Calculated properties

At the rev-vdW-DF2 level, the band of the Si-O stretch of OH bonded to Si (mixed with the bend of OH bonded to Si; motion of the slab's own bonds; the higher in wavenumber of 2 such; one mode per cell) at the reacting site before the step O-MoOCl3* + H2S → O-MoOCl2(SH)* + HCl (earlier: MoOCl4 binds at O-H and loses Cl as HCl) on hydroxylated (101) face of α-cristobalite SiO₂ with 4.9 OH nm⁻² present as single silanols (simulation cell of 1.6 nm²) (remark: such values missed their lab check in r2SCAN+rVV10) shows a harmonic vibrational frequency of 913 1/cm.